ωB97X-D3(BJ) predicts that gaseous TeH(NEt2)⁺ (doublet, cation of: (diethylamido)hydridotellurium) (remark: the ion is at best metastable) has a net atomic charge of tellurium in the Hirshfeld scheme of 0.51 e, a partial charge (Hirshfeld) of the lone H on central Te of 0.05 e, a net charge on the diethylamido moiety from Hirshfeld population analysis of 0.44 e, a Hirshfeld spin population ρ_spin(Te) of 0.42, a Hirshfeld spin population on the terminal H atom bonded to the central Te of 0.01 and a Hirshfeld spin population ρ_s(NEt₂) of 0.57.

ωB97X-D3(BJ) predicts that gaseous TeCl(NiPr2)⁻ (doublet, anion of: chloro(diisopropylamido)tellurium) has a net atomic charge of tellurium in the Hirshfeld scheme of -0.03 e, a net atomic charge of chlorine in the Hirshfeld scheme of -0.66 e, a Hirshfeld group charge of the N(i-Pr)₂ ligand of -0.31 e, a Hirshfeld spin population ρ_spin(Te) of 0.71, a Hirshfeld spin population ρ_spin(Cl) of 0.03 and a Hirshfeld spin population on the diisopropylamido ligand of 0.25.